Simulation summary

Compound, Symmetry, Theory, Result
C1 Sc3, #166, r²SCAN, nearest neighbours (Sc–C) 2.28 Å; nearest neighbours (Sc–Sc) 3.11 Å
GdCo4B, P6/mmm, r²SCAN, nearest neighbours (Co–B) 2.05 Å; nearest neighbours (Co–Co) 2.42 Å; nearest neighbours (Gd–Co) 2.91 Å
N1 Na3 O3 W1, #31, r²SCAN, nearest neighbours (W–N) 1.76 Å; nearest neighbours (W–O) 1.83 Å; nearest neighbours (Na–O) 2.29 Å; nearest neighbours (Na–N) 2.31 Å
Al9 Cu3 Mg1, #12, r²SCAN, nearest neighbours (Cu–Al) 2.47 Å; nearest neighbours (Cu–Cu) 2.47 Å; nearest neighbours (Mg–Al) 3.14 Å
Al5 K1 S8, #12, r²SCAN, nearest neighbours (Al–S) 2.33 Å; nearest neighbours (K–S) 3.24 Å
AgMnTe2, P21/m, r2SCAN+rVV10, nearest neighbours (Ag–Te) 2.76 Å; nearest neighbours (Mn–Te) 2.78 Å
Dy1 Se4 U1, #12, r2SCAN+rVV10, nearest neighbours (U–Se) 2.72 Å; nearest neighbours (Dy–Se) 2.85 Å
KYb3F10, Fm-3m, r²SCAN, nearest neighbours (Yb–F) 2.17 Å; nearest neighbours (K–F) 2.72 Å
Au2 Pt1 Y3, #123, r²SCAN, nearest neighbours (Y–Pt) 3.03 Å; nearest neighbours (Y–Au) 3.09 Å
Bi9 Ti8, #129, r²SCAN, nearest neighbours (Ti–Bi) 2.83 Å
Sc2FeIn8, P4/mmm, r²SCAN, nearest neighbours (Fe–In) 2.71 Å; nearest neighbours (In–In) 2.99 Å; nearest neighbours (Sc–In) 3.17 Å
Li1 Tl1, #64, r²SCAN, nearest neighbours (Li–Tl) 2.80 Å
Cs1 Cu1 K2 S2, #58, r2SCAN+rVV10, nearest neighbours (Cu–S) 2.11 Å; nearest neighbours (K–S) 3.08 Å; nearest neighbours (Cs–S) 3.61 Å
Cr2 Na2 O7, #2, r²SCAN, nearest neighbours (Cr–O) 1.60 Å; nearest neighbours (Na–O) 2.34 Å
Ac1 Bi2 Br1 O4, #123, r²SCAN, nearest neighbours (Bi–O) 2.27 Å; nearest neighbours (Ac–O) 2.57 Å; nearest neighbours (Bi–Br) 3.55 Å
Co2 Ni1, #12, r²SCAN, nearest neighbours (Ni–Ni) 2.44 Å; nearest neighbours (Co–Co) 2.46 Å